O interstitial near the amorphous HfO₂/amorphous SiO₂ interface (a-HfO₂, 1.0 Å from interface 2, neighbours 2 Hf + 1 O at q = +2, 2 Hf + 1 Si at q = -2) was studied in r²SCAN (remark: one site in one model; the glass itself may hold the carrier; the defect moves or rebonds away from this site; the same calculation in HSE06 missed its lab check), where its (+2/0) charge transition level above the a-HfO₂ VBM equals 0.26 eV.